First-principles data

We ran r²SCAN+U shifted to the HSE06 gap on tavorite-type lithium iron sulfate fluoride and found that its onset of direct absorption at 1 per μm is 5.08 eV, its calculated onset above band gap is 0.90 eV, its onset of direct absorption at 10 per μm is 7.63 eV, its direct absorption at 589 nm is 0.00 per μm and its efficiency of an ideal solar cell 0.5 μm thick by direct absorption is 0.0 %.
We ran r²SCAN shifted to the HSE06 gap on LiCaAl3N4 (I41/a) and found that its onset of direct absorption at 1 per μm is 4.74 eV, its calculated onset above band gap is 0.48 eV, its onset of direct absorption at 10 per μm is 5.06 eV, its direct absorption at 589 nm is 0.00 per μm and its efficiency of an ideal solar cell 0.5 μm thick by direct absorption is 0.0 %.
We ran r²SCAN shifted to the HSE06 gap on BaCa2V2O8 (R-3, #148) and found that its onset of direct absorption at 1 per μm is 5.44 eV, its calculated onset above band gap is 0.05 eV, its onset of direct absorption at 10 per μm is 5.46 eV, its direct absorption at 589 nm is 0.00 per μm and its efficiency of an ideal solar cell 0.5 μm thick by direct absorption is 0.0 %.
When rhenium(VII) fluoride (ReF7) (P-1, #2) is calculated with r²SCAN+rVV10 shifted to the HSE06 gap, the onset of direct absorption at 1 per μm is 4.52 eV, the calculated onset above band gap is 0.17 eV, the onset of direct absorption at 10 per μm is 5.46 eV, the direct absorption at 589 nm is 0.00 per μm and the efficiency of an ideal solar cell 0.5 μm thick by direct absorption is 0.0 %.
When C13H12ClNO3S (P-1, #2) is calculated with r²SCAN+rVV10 shifted to the HSE06 gap, the onset of direct absorption at 1 per μm is 4.20 eV, the calculated onset above band gap is 0.05 eV, the onset of direct absorption at 10 per μm is 4.32 eV, the direct absorption at 589 nm is 0.00 per μm and the efficiency of an ideal solar cell 0.5 μm thick by direct absorption is 0.0 %.
When C5H9EuN2O8 (C222_1, #20) is calculated with r²SCAN+rVV10 shifted to the HSE06 gap, the onset of direct absorption at 1 per μm is 3.60 eV, the calculated onset above band gap is 0.04 eV, the onset of direct absorption at 10 per μm is 8.23 eV, the direct absorption at 589 nm is 0.00 per μm and the efficiency of an ideal solar cell 0.5 μm thick by direct absorption is 0.9 %.
We ran r²SCAN+rVV10 shifted to the HSE06 gap on C6H18N2O6S2Zn (C2/c, #15) and found that its onset of direct absorption at 1 per μm is 6.44 eV, its calculated onset above band gap is 0.10 eV, its onset of direct absorption at 10 per μm is 6.52 eV, its direct absorption at 589 nm is 0.00 per μm and its efficiency of an ideal solar cell 0.5 μm thick by direct absorption is 0.0 %.
We ran r²SCAN+rVV10 shifted to the HSE06 gap on Na2GeO2(OH)2·5H2O (P2_1, #4) and found that its onset of direct absorption at 1 per μm is 6.46 eV, its calculated onset above band gap is 0.35 eV, its onset of direct absorption at 10 per μm is 7.17 eV, its direct absorption at 589 nm is 0.00 per μm and its efficiency of an ideal solar cell 0.5 μm thick by direct absorption is 0.0 %.
When Ca5Ge2N6 (C2/c, #15) is calculated with r²SCAN shifted to the HSE06 gap, the onset of direct absorption at 1 per μm is 3.58 eV, the calculated onset above band gap is 0.39 eV, the onset of direct absorption at 10 per μm is 4.00 eV, the direct absorption at 589 nm is 0.00 per μm and the efficiency of an ideal solar cell 0.5 μm thick by direct absorption is 1.1 %.
We ran r²SCAN+rVV10 shifted to the HSE06 gap on K2MnP2S6 (P2_1/c, #14) and found that its onset of direct absorption at 1 per μm is 3.59 eV, its calculated onset above band gap is 0.16 eV, its onset of direct absorption at 10 per μm is 4.72 eV, its direct absorption at 589 nm is 0.00 per μm and its efficiency of an ideal solar cell 0.5 μm thick by direct absorption is 0.9 %.
We ran r²SCAN+rVV10 shifted to the HSE06 gap on ZnS2O6·6H2O (P-1, #2) and found that its onset of direct absorption at 1 per μm is 7.36 eV, its calculated onset above band gap is 0.17 eV, its onset of direct absorption at 10 per μm is 7.50 eV, its direct absorption at 589 nm is 0.00 per μm and its efficiency of an ideal solar cell 0.5 μm thick by direct absorption is 0.0 %.
When Sr2VO4Cl (Pbcm) is calculated with r²SCAN shifted to the HSE06 gap, the onset of direct absorption at 1 per μm is 5.37 eV, the calculated onset above band gap is 0.07 eV, the onset of direct absorption at 10 per μm is 5.59 eV, the direct absorption at 589 nm is 0.00 per μm and the efficiency of an ideal solar cell 0.5 μm thick by direct absorption is 0.0 %.